TaAs2 (space group #12) by r2SCAN -> calculated bandgap 0.00 eV
Bi2Ge2O7 (space group #227), on the lattice of Bi2Sn2O7 by TM -> calculated bandgap 1.70 eV
Mg2PbHg4S7 (space group #160) by PBEsol -> calculated bandgap 0.24 eV
ordered In0.5Al0.5Te (space group #62) by HSE06 -> calculated bandgap 0.16 eV
NbTiMoO6 (space group #156) by HSE06 -> calculated bandgap 0.00 eV
SrInB2O6 (space group R-3) by r²SCAN-L -> calculated bandgap 0.00 eV
C5H5NO3S (space group #14), at 6 GPa by LDA -> calculated bandgap 2.74 eV
HfTiVTa2C5 (space group #6), +1.6% biaxial strain in the (001) plane by TM -> calculated bandgap 0.00 eV
AlSe2 (space group #1) by DD-r²SCANH -> calculated bandgap 2.24 eV
Mg3BN3 (space group P4/mmm), +0.5% uniaxial strain along [001] by HSE06 -> calculated bandgap 1.38 eV
In2Ga5P5Sb2 (space group R3m) by HSE06 -> calculated bandgap 0.36 eV
MoRh2Al5 (space group #8) by HSE06 -> calculated bandgap 0.00 eV